First-principles data

r2SCAN+rVV10 predicts that a loss peak (mostly the bend of OH bonded to Hf and Si) in the infrared difference spectrum (after less before, reacting groups only, field normal to the surface, 20 cm-1 line width) of the step O-HfI3* + H2O → O-HfI2(OH)* + HI (earlier: HfI4 binds at O-H and loses I as HI) on hydroxylated (101) face of α-cristobalite SiO2 with 4.9 OH nm⁻² present as single silanols (A_cell = 1.6 nm²) (remark: such values missed their lab check in r2SCAN+rVV10; the product may have lower forms) has a harmonic vibrational frequency of 1152 cm^-1.